SrCaPbSnO6 [Pc, no. 7] by GAM => energy of formation -1.7 eV per atom
ZrNbGe [I4/mmm] by DFT (PBEsol) => volume 18 Å³ per atom
Ta2Al3Co3 [C222] by LAK (remark: doubtful) => density of states within about 0.4 eV of the Fermi level 0.494 states/eV per atom, spin polarisation near the Fermi level 9.34 %, largest spin moment on one atom 1.852 μB
La4N2Te3 [C2/c] by PET-OMAD-S (machine-learned potential) => energy of formation -1.5 eV per atom
TiCu5 [Cmmm], on the lattice of TiPt5 by SevenNet-l3i5 (machine-learned potential) => lowest optical phonon at the zone centre (negative if imaginary) 17.38 cm⁻¹
KAuBr<sub>2</sub> [P6<sub>3</sub>/mmc], on the lattice of KAuCl2 by DFT (PBEsol) (remark: without LO-TO splitting) => top optical phonon 279 cm⁻¹
zinc orthosilicate-II, at 3 GPa by DFT (r2SCAN) => change in volume -1.926 %
Mg2SiGe2 [Cm] by DFT (PBEsol) => bulk modulus 54 GPa